Formula & Space group & Theory & ΔH_mix relative to ZnTe (F-43m) and ZnS (F-43m) [meV atom⁻¹] \\
\hline
Zn4Te3S & P-43m & Stillinger-Weber (force field) & 27.16 \\